Simulation summary

## Pt5InSi [P4/mmm]
r²SCAN results
avg. Bader vol. (Pt): 18.2 Å3
avg. Bader vol. (In): 12.9 Å3
avg. Bader vol. (Si): 7.3 Å3

## BaVMoO6 [C2]
r2SCAN+U results
V/N: 15 Å^3/atom